DFT results

Crystal	Space group	System	Method	Remark	Result
Cd2Pb4Se5Te	P-3m1	-	HSE06 hybrid DFT	-	Debye temperature Θ_D from the average sound velocity 195.8 K
CaSrCrSnO6	F-43m	-	GAM	-	electronic density of states near the Fermi level (within about 0.2 eV) 0.442 states/eV per atom; spin polarization ratio near the Fermi energy 100 %; highest spin moment of any atom 2.216 μB
C4H8N3O4As	P1	-	r2SCAN+D3(BJ)	doubtful	direction-averaged hole mass m_h (harmonic mean) 4.950 m_e
SnNbAs	P4/nmm	-	DFT (PBEsol)	-	E_form -0.17 eV per atom
Ag2LiSbSe4	P-42m	-	DFT (PBEsol)	-	cell volume per atom 32.5 Å³ per atom
Cu3Ti2	I4/mmm	+1.5% [001]/[100] shear strain	DFT (PBEsol)	-	electronic density of states near the Fermi level (within about 0.2 eV) 0.919 states/eV per atom; spin polarization ratio near the Fermi energy -3.83 %; highest spin moment of any atom 0.261 μB; energy difference ΔE with respect to the unstrained lattice 0.729 meV per atom; shear stress component 1.157 GPa
Ni2SiSe4	Fd-3m	-	r2SCAN meta-GGA	-	E_form -0.26 eV per atom
C16H22N2O4S	P1	external pressure of 4 GPa	HLE17	-	calculated lowest direct band-gap energy E_dir 1.445 eV
AlCuCoTi	F-43m	-	PET-OMat-S (machine-learned potential)	-	bulk modulus K 155 GPa
Ca8Te3SeH8	C2/m	-	DFT (PBEsol)	doubtful	CBM effective mass 0.42 m_e
CuNiLa2Si4	Amm2	-	MACE-MPA-0 (machine-learned potential)	-	E_form -0.73 eV per atom
hcp Ar	-	-	LDA (VWN)	doubtful	direction-averaged hole mass m_h (harmonic mean) 3.498 m_e